DFT results

| Formula | System | Method | Remark | Bader charge of that O [e] |
|---|---|---|---|---|
| interstitial O in amorphous InGaZnO4 | charge -1, with O bonded to Ga at 2.08 Å, Zn at 2.11 Å, In at 2.17 Å, In at 2.49 Å | r²SCAN | a learned potential made the glass | -1.03 |